{"compound": "gallium(III) arsenide", "system": "Ga_As-S_As pair, charge 0, spin 1/2, about C1 symmetry, nucleus: As with 4 Ga at 2.45 to 2.49 Å, 3.94 Å from the atom with the most spin", "method": "r2SCAN on HSE06 geometries", "remark": "sensitive to the k-mesh; the sign means little, as η is near 1", "quadrupole coupling eQVzz/h of ⁷⁵As [MHz]": -18.6}